compound	case	functional	remark	mean ICOHP of the intact back bonds to Ir before the modification (surface Ir bonded to 2 N of the added atoms) [eV]	mean ICOHP of the intact back bonds to Ir after the modification (surface Ir bonded to 2 N of the added atoms) [eV]
clean Ir(111) surface after uptake of 11.8 N atoms/nm²	0.76 nm² cell	r²SCAN+rVV10	from a provisional projection	-1.53	-1.15